Simulation summary

the reaction RuOF4* → RuF4* + O* on Ru(0001) precovered with 23.6 B per nm², 1.02 nm² cell; RPBE//rev-vdW-DF2 (remark: the layer has a lower arrangement that the search missed; the surface itself rearranges; the layer rearranges into a higher form than its reference, and a lower one may exist; the search may have missed a lower arrangement of the layer; further bonds break past the saddle); apparent activation energy relative to the gas-phase reactant -3.61 eV